PBEsol run on ordered Al0.5In0.5N (space group No. 160), (11-20) slab, d_slab = 9.9 Å finished: calculated band gap = 0.91 eV [experimental value: Al0.5In0.5N (alloy, wurtzite, P63mc): optical gap 2.56 eV (film, sputtered on sapphire, degenerate n-type 10^20-10^21 cm-3, Burstein-Moss shifted)]
RPBE run on chalcopyrite MgSnAs2 finished: calculated widest gap near the Fermi level = 0.727 eV, calculated gap between filled and empty levels = 0.727 eV
optB88-vdW run on InP (indium phosphide) (space group No. 119), neutral interstitial lithium (Li_i), +2% biaxial (001) strain, 32-atom supercell, In-rich conditions (remark: doubtful: it includes the strain energy of another functional's geometry) finished: formation energy = -0.24 eV
PBE run on HfTa4C5 (hafnium tantalum carbide) (space group No. 71), neutral tantalum-site vacancy (VTa) (site 1 of 2), 30-atom host supercell finished: mean outward shift of the defect site's first shell of neighbours = 0.044 Å, largest shift of a host atom = 0.081 Å
PET-OMat-S (machine-learned potential) run on Ta4Nb4CP7 (space group No. 44) finished: bulk modulus = 195 GPa
rev-vdW-DF2 run on α-SnSe (space group No. 62), two-dimensional crystal, 4-layer finished: mean distance to the nearest neighbour = 2.763 Å, height between the outermost atoms = 20.42 Å, mean spacing of the layers = 5.829 Å
PBE run on intermetallic Ti6Ir7Al16 (space group No. 225), niobium at the titanium position (NbTi), site fraction 1/6 finished: substitution energy = 0.02 eV
PBE run on ScLuO3 (scandium lutetium oxide) (space group No. 12), (001) slab, d_slab = 5.9 Å finished: ionization potential = 5.99 eV
vdW-DF run on beta-GaAlO3 (space group No. 12), (100) slab, d_slab = 5.9 Å finished: ionization potential = 7.04 eV
r²SCAN+D3(BJ) run on W2SSe2Te (space group P3m1), neutral Te-on-Se antisite (site 1 of 2), 24-atom cell, from the pure elements finished: formation energy = 0.88 eV
PBEsol run on Hg2ZnSeTe2 (space group No. 44), (100) slab, d_slab = 8.8 Å finished: ionization potential = 5.06 eV
PET-OMAD-S+D3(BJ) (machine-learned potential) run on LiBO2 (space group No. 122), (110) slab, d_slab = 7.4 Å finished: surface energy = 1.29 J/m2
r2SCAN run on Y2TaNbO8 (yttrium tantalum niobium oxide) (space group No. 5), neutral niobium antisite on the yttrium site (NbY) (site 2 of 2), supercell size: 24 atoms, reference: pure elements (remark: doubtful: it includes the strain energy of another functional's geometry) finished: formation energy = 5.58 eV
MACE-MPA-0 (machine-learned potential) run on L10 NiFe finished: formation energy = -0.05 eV/atom
SCAN run on intermetallic AgAl5 (space group No. 12), gallium at the aluminum position (GaAl) (next to 2 Ag and 10 Al), site fraction 1/30 finished: density of states within about 0.4 eV of the Fermi level = 0.342 states/eV per atom
r2SCAN run on SbNiO3 (space group No. 146) finished: largest spin moment on one atom = 1.619 μB
PBE run on Zr6P2O (space group No. 12), neutral zirconium-site vacancy (VZr) (15-fold site), 27-atom host supercell finished: density of states within about 0.4 eV of the Fermi level = 0.639 states/eV per atom
HSE06@PBE run on 4H-SiC (space group P63mc), (10-10) surface, 10.7 Å film, hydrogen-capped finished: ionization potential = 5.58 eV
PBEsol run on In5GaTe2Se4, two-dimensional crystal finished: lattice constant a = 4.051 Å, lattice constant b = 21.01 Å, mean distance to the nearest neighbour = 2.644 Å, height between the outermost atoms = 5.564 Å, mean distance from In to its 4 nearest neighbours = 2.720 Å
PBEsol run on In2NAs (space group No. 156) finished: volume = 21.2 Å³/atom
PBE+D3(BJ) run on SnPtS2Se2 (space group No. 6), two-dimensional crystal, 1 ML (remark: doubtful) finished: ionization potential = 5.39 eV
PBEsol run on RuCoGeSi (space group No. 4) finished: formation energy = -0.45 eV/atom
PBEsol run on nickeline (NiAs), neutral nickel antisite on the arsenic site (NiAs), 32-atom host supercell finished: density of states within about 0.4 eV of the Fermi level = 0.632 states/eV per atom
PBEsol run on MgZnGe2O6 (space group No. 146) finished: density = 5.570 g/cm³, mean distance to the nearest neighbour = 1.903 Å, lattice constant a = 4.971 Å, lattice constant c = 13.83 Å, mean distance from Ge to its 6 nearest neighbours = 1.913 Å
PBE run on GaAlPSb (space group P3m1), (11-20) surface, 4.1 Å film finished: surface energy = 0.35 J/m2
AM05 run on Mn9Cu3C2N (space group No. 164) finished: magnetic moment = 1.27 μB/atom
PBE run on HfZr2TiO8 (space group I-42m) finished: volume = 11.2 Å³/atom
PBEsol run on ordered Cd0.5Zn0.5Te (space group No. 122), (110) slab, d_slab = 8.9 Å finished: electron affinity = 3.62 eV
WC run on ordered Hf0.5Zr0.5O2 (space group No. 88), (110) slab, d_slab = 3.6 Å finished: ionization potential = 6.07 eV
PBE+D3(BJ) run on In4TeSe2S (space group No. 156), phosphorus at the selenium position (PSe) (site 2 of 2), dopant: P, 25% finished: lattice constant a = 4.074 Å, lattice constant c = 16.42 Å, mean distance from the doped site to its 3 nearest neighbours = 2.498 Å, change in volume per atom = -1.092 %
PBE run on Zn2SO (space group Cm), (010) surface, 10.4 Å film finished: calculated smallest direct gap = 2.008 eV
HSE06@PBE run on AlB3N4 (space group No. 38), neutral nitrogen-site vacancy (VN) (next to 4 B), 48-atom host supercell finished: calculated widest gap near the Fermi level = 1.945 eV, calculated gap between filled and empty levels = 0.784 eV, net spin moment of the cell = 1 μB, largest spin moment on one atom = 0.096 μB